Computed values

## FeOsSe6Sr [P-31m]
PBEsol+DMFT results
remark: not the ground state; doubtful: the cells may differ in a second way, such as a distortion that only some of them made, so their differences needn't come from the stated change
maximum dynamically screened moment of a d shell in the paramagnetic state: 1.316 μB
maximum short-time (τ = 0) d-shell moment: 2.134 μB

## L10 FePt, pressurized to 2 GPa
PBEsol+DMFT results
maximum dynamically screened moment of a d shell in the paramagnetic state: 2.510 μB
maximum short-time (τ = 0) d-shell moment: 2.769 μB

## V3Mn2ReCo3Pt3 [P-1], +1.5% biaxial strain in the (100) plane, other dimensions held
PBEsol+DMFT results
maximum dynamically screened moment of a d shell in the paramagnetic state: 2.122 μB
maximum short-time (τ = 0) d-shell moment: 2.795 μB

## GaNi5Se2 [I4/mmm], (001) plane strained biaxially by -3%, remaining dimensions unchanged
PBEsol+DMFT results
maximum dynamically screened moment of a d shell in the paramagnetic state: 0.070 μB
maximum short-time (τ = 0) d-shell moment: 1.021 μB
quasiparticle mass renormalization: 1.374

## CoSe2 [C2/m]
PBEsol+DMFT results
maximum dynamically screened moment of a d shell in the paramagnetic state: 0.226 μB
maximum short-time (τ = 0) d-shell moment: 1.396 μB
quasiparticle mass renormalization: 1.352

## FeIrNiV [Pmmm], under biaxial strain of -0.5% in the (001) plane
PBEsol+DMFT results
maximum dynamically screened moment of a d shell in the paramagnetic state: 0.939 μB
maximum short-time (τ = 0) d-shell moment: 2.000 μB
quasiparticle mass renormalization: 1.912

## FeCoIn [I4mm]
PBEsol+DMFT results
maximum dynamically screened moment of a d shell in the paramagnetic state: 2.181 μB
maximum short-time (τ = 0) d-shell moment: 2.506 μB

## Y2NiZn [P4/mmm]
PBEsol+DMFT results
maximum dynamically screened moment of a d shell in the paramagnetic state: 0.078 μB
maximum short-time (τ = 0) d-shell moment: 1.019 μB
quasiparticle mass renormalization: 1.109

## NiS4Zr2 [Cm], -4.5% uniaxial strain parallel to [010]
PBEsol+DMFT results
maximum dynamically screened moment of a d shell in the paramagnetic state: 0.020 μB
maximum short-time (τ = 0) d-shell moment: 1.008 μB
quasiparticle mass renormalization: 1.209

## Fe4Co2PdNi [Amm2]
PBEsol+DMFT results
maximum dynamically screened moment of a d shell in the paramagnetic state: 2.283 μB
maximum short-time (τ = 0) d-shell moment: 2.615 μB

## PdScSn2 [P4/nmm]
PBEsol+DMFT results
maximum dynamically screened moment of a d shell in the paramagnetic state: 0.017 μB
maximum short-time (τ = 0) d-shell moment: 0.700 μB
quasiparticle mass renormalization: 1.006

## H6NiPb [R-3m]
PBEsol+DMFT results
maximum dynamically screened moment of a d shell in the paramagnetic state: 0.043 μB
maximum short-time (τ = 0) d-shell moment: 1.001 μB

## Rh3Ru5 [Im-3m]
PBEsol+DMFT results
maximum dynamically screened moment of a d shell in the paramagnetic state: 0.626 μB
maximum short-time (τ = 0) d-shell moment: 1.713 μB
quasiparticle mass renormalization: 1.518

## O2V(R), shear strain of +3.38% between the [110] and [001] directions
PBEsol+DMFT results
maximum dynamically screened moment of a d shell in the paramagnetic state: 0.674 μB
maximum short-time (τ = 0) d-shell moment: 1.582 μB
quasiparticle mass renormalization: 2.032

## CrH6Rb3 [Fm-3m]
PBEsol+DMFT results
maximum dynamically screened moment of a d shell in the paramagnetic state: 3.293 μB
maximum short-time (τ = 0) d-shell moment: 3.469 μB

## monoclinic Co2NiSe4 [C2/m]
PBEsol+DMFT results
maximum dynamically screened moment of a d shell in the paramagnetic state: 0.242 μB
maximum short-time (τ = 0) d-shell moment: 1.375 μB
quasiparticle mass renormalization: 1.442

## Al4Co3Cu [P2/m], +3.6% uniaxial strain parallel to [001]
PBEsol+DMFT results
maximum dynamically screened moment of a d shell in the paramagnetic state: 0.205 μB
maximum short-time (τ = 0) d-shell moment: 1.358 μB
quasiparticle mass renormalization: 1.379

## BiCuInNi3 [P3m1]
PBEsol+DMFT results
maximum dynamically screened moment of a d shell in the paramagnetic state: 0.074 μB
maximum short-time (τ = 0) d-shell moment: 0.949 μB
quasiparticle mass renormalization: 1.290

## Al3FeMn2 [P4/mmm], under biaxial strain of -2% in the (001) plane
PBEsol+DMFT results
maximum dynamically screened moment of a d shell in the paramagnetic state: 2.094 μB
maximum short-time (τ = 0) d-shell moment: 2.652 μB

## Co2Pt [Cm]
PBEsol+DMFT results
maximum dynamically screened moment of a d shell in the paramagnetic state: 1.169 μB
maximum short-time (τ = 0) d-shell moment: 1.757 μB
quasiparticle mass renormalization: 2.562

## Ca2O6PtRu [C2/m]
PBEsol+DMFT results
maximum dynamically screened moment of a d shell in the paramagnetic state: 1.673 μB
maximum short-time (τ = 0) d-shell moment: 2.049 μB

## MnO8Rh2W [Cmmm], under biaxial strain of -3.6% in the (100) plane
PBEsol+DMFT results
maximum dynamically screened moment of a d shell in the paramagnetic state: 2.946 μB
maximum short-time (τ = 0) d-shell moment: 3.129 μB

## CoPt5 [P4/mmm]
PBEsol+DMFT results
maximum dynamically screened moment of a d shell in the paramagnetic state: 1.365 μB
maximum short-time (τ = 0) d-shell moment: 1.817 μB
quasiparticle mass renormalization: 1.943

## CoMoTi [P3m1]
PBEsol+DMFT results
maximum dynamically screened moment of a d shell in the paramagnetic state: 0.438 μB
maximum short-time (τ = 0) d-shell moment: 1.787 μB
quasiparticle mass renormalization: 1.504

## FeSi-type RuSi [P213], +0.8% uniaxial strain along [110]
PBEsol+DMFT results
maximum dynamically screened moment of a d shell in the paramagnetic state: 0.055 μB
maximum short-time (τ = 0) d-shell moment: 1.420 μB

## Fe2Ge3Mn [Cmmm]
PBEsol+DMFT results
maximum dynamically screened moment of a d shell in the paramagnetic state: 2.265 μB
maximum short-time (τ = 0) d-shell moment: 2.762 μB

## CrNi3Pt4 [I4/mmm], -2.4% uniaxial strain parallel to [001]
PBEsol+DMFT results
maximum dynamically screened moment of a d shell in the paramagnetic state: 2.610 μB
maximum short-time (τ = 0) d-shell moment: 3.090 μB

## AgAl2Ni6 [Fmmm], in the Pd6AgAl2 lattice
PBEsol+DMFT results
maximum dynamically screened moment of a d shell in the paramagnetic state: 0.353 μB
maximum short-time (τ = 0) d-shell moment: 1.029 μB
quasiparticle mass renormalization: 2.200

## As3CrMoP [Cm]
PBEsol+DMFT results
maximum dynamically screened moment of a d shell in the paramagnetic state: 0.417 μB
maximum short-time (τ = 0) d-shell moment: 1.995 μB
quasiparticle mass renormalization: 1.292

## NiAs-type STi
PBEsol+DMFT results
maximum dynamically screened moment of a d shell in the paramagnetic state: 0.215 μB
maximum short-time (τ = 0) d-shell moment: 1.622 μB
quasiparticle mass renormalization: 1.288

## AgRh5 [Cmmm]
PBEsol+DMFT results
maximum dynamically screened moment of a d shell in the paramagnetic state: 0.232 μB
maximum short-time (τ = 0) d-shell moment: 1.323 μB
quasiparticle mass renormalization: 1.292

## Ti2RuNiAs2 [I-42d]
PBEsol+DMFT results
maximum dynamically screened moment of a d shell in the paramagnetic state: 0.031 μB
maximum short-time (τ = 0) d-shell moment: 1.570 μB